First-principles data

With r²SCAN, we obtain for TaFe₂B₂ (I4/mmm) a spontaneous magnetization of 1.00 T and a spin polarization of the density of states at the Fermi level of 13 %.